Simulation summary

Formula; Space group; System; Functional; Remark; Result; experimental value
Li2MgIn; Fm-3m; (110) surface, 11.7 Å film; HSE06; doubtful: it includes the strain energy of another functional's geometry; E_surf 0.70 J m⁻²; -
Pb2Cd2SnSe5(11-20) surface; #166; film thickness 6.3 Å; LDA; doubtful; workfunction 4.58 eV; -
ZnAu2F8; #14; silver-for-zinc substitution (Ag_Zn), 1/4 substitution; HSE06; doubtful; theoretical largest Eg near the Fermi energy 2.231 eV; -
chalcopyrite ZnSiAs2; I-42d; Co substituting for Si, 1 in 10; B3PW91; doubtful; theoretical largest Eg near the Fermi energy 0.886 eV; undoped ZnSiAs2 (chalcopyrite, I-42d): band gap = 1.7 eV (300 K, direct)
LaNb2Al4; I4/mmm; neutral La vacancy, 28-atom cell; r²SCAN+SOC; -; average DOS within approximately ±0.4 eV of the Fermi level 0.655 states/eV per atom; -
W5MoAl2; P-4m2; Sn substituting for Al, 1 in 8; BEEF-vdW; -; average DOS within approximately ±0.4 eV of the Fermi level 0.440 states/eV per atom; -
pyrite-type PdN2(001) surface; -; film thickness 12.1 Å; BLYP; -; workfunction 4.01 eV; -
FePdSb4; #14; -; PET-OMat-S (machine-learned potential); without LO-TO splitting; highest Γ-point phonon frequency 266 cm-1; -